Calculated properties

crystal  space group  case  theory  calculated band-gap energy [eV]  measured
NaBi  -  (110) film, about 12 Å thick ({100} on the underlying cubic axes)  DFT (LDA)  0.00  -
quartz (silicon(IV) oxide)  P3_221  -  DFT-r2SCAN  6.60  band gap 9.0 eV (quartz, approximate)
h-magnesium monoxide(11-20)  -  film 5.3 angstroms in thickness  HSE06@PBE  4.49  bulk MgO (Fm-3m): band gap 7.83 eV
ZrSnSi2SO7  Cm  -  HSE06@PBE  3.13  -